DFT results

- TiVCo (Cmcm): DFT-r2SCAN magnetic moment at the Ti site -0.18 μ_B, magnetic moment at the V site -0.06 μ_B, magnetic moment at the Co site 1.33 μ_B
- orthorhombic In2Y3La (Pmc2_1, orthorhombic): DFT-r2SCAN magnetic moment at the La site 0.45 μ_B
- tetragonal Eu4AsS3 (I4/mmm, tetragonal): r²SCAN+rVV10 magnetic moment at the As site -0.16 μ_B
- monoclinic Zn3V4Zr2C3 (C2/c, monoclinic): DFT-r2SCAN magnetic moment at the Zr site 0.08 μ_B
- orthorhombic Mn2Sc (Cmcm, orthorhombic): DFT-r2SCAN magnetic moment at the Sc site 0.04 μ_B
- monoclinic UInNa2Cl8 (P2/m, monoclinic): r²SCAN+U magnetic moment at the U site 2.69 μ_B
- KNa2UBr6 (R3): r²SCAN+U magnetic moment at the U site 2.79 μ_B
- KSrCoCl5 (C2/c): r²SCAN+U+rVV10 magnetic moment at the Co site 2.60 μ_B
- cubic Cu3CaLi4F12 (Im-3, cubic): r²SCAN+U magnetic moment at the Cu site 0.79 μ_B, magnetic moment at the F site 0.05 μ_B
- monoclinic Pt8Ni2Mn (C2/m, monoclinic): DFT-r2SCAN magnetic moment at the Mn site 4.04 μ_B, magnetic moment at the Ni site 1.08 μ_B
- Rb4NaCe3O8 (R-3m): r²SCAN+U magnetic moment at the Ce site 0.34 μ_B
- triclinic C32H28CuN4O8 (P-1, triclinic): r²SCAN+rVV10 magnetic moment at the Cu site 0.67 μ_B
- Cr3NbS8 (R-3m): DFT-r2SCAN magnetic moment at the Cr site 2.53 μ_B, magnetic moment at the Nb site 0.07 μ_B
- tetragonal Ni9Mn2Nb (P4/mmm, tetragonal): DFT-r2SCAN magnetic moment at the Nb site -0.07 μ_B, magnetic moment at the Mn site 3.67 μ_B
- triclinic V3NiO8 (P1, triclinic): r²SCAN+U magnetic moment at the Ni site 1.66 μ_B
- monoclinic CrKH2F6 (C2/c, monoclinic): r²SCAN+U magnetic moment at the Cr site 2.38 μ_B